First-principles data

GFN1-xTB (tight binding) run on GeSi5 in P3m1, No. 156, -1.2% uniaxial deformation along [11-20] finished: calculated smallest direct gap = 0.851 eV
r2SCAN run on RbCoF3 in P4/mmm, No. 123, in the KCoF3 lattice finished: density of states within about 0.4 eV of the Fermi level = 0.695 states/eV per atom, largest spin moment on one atom = 2.728 μB [observed: unstrained RbCoF3 (phase not stated): ordered moment = 3 μB (for Co, 4.2 K)]
PET-MAD-S 1.6 (machine-learned potential) run on Sc4AgCu2Zn in R-3m finished: shear modulus (Hill average) = 41.03 GPa, Young's modulus (Hill average) = 105.0 GPa, elastic constant C11 = 137.8 GPa, elastic constant C12 = 52.17 GPa, elastic constant C13 = 48.00 GPa, elastic constant C33 = 142.6 GPa
r2SCAN run on Li3GaTe4 in I-42m, No. 121 finished: density of states within about 0.2 eV of the Fermi level = 0.455 states/eV per atom
revTPSS run on Re3Si in Fm-3m, No. 225 finished: formation energy = 0.08 eV/atom [observed: Re3Si (phase not stated): formation enthalpy = -51.7 kJ/mol (298 K)]
TASK run on thortveitite (Sc2Si2O7) in C2/m, No. 12, 10 GPa finished: onset of strong absorption (10 per μm) = 6.724 eV, reflectance at 589 nm = 7.128 %, refractive index at 589 nm = 1.728, extinction coefficient at 589 nm = 0.000, refractive index at 193 nm = 2.120, extinction coefficient at 193 nm = 0.020 [observed: Sc2Si2O7 (C2/m) at ambient pressure: refractive index = 1.803 (at 589 nm, greatest principal value)]
PET-OMAD-S (machine-learned potential) run on Hf3WN6 in Cmc21, No. 36 finished: lowest optical phonon at the zone centre (negative if imaginary) = 63.62 cm⁻¹
r2SCAN run on SnGeC10 in P3m1, No. 156 finished: calculated band gap = 0.00 eV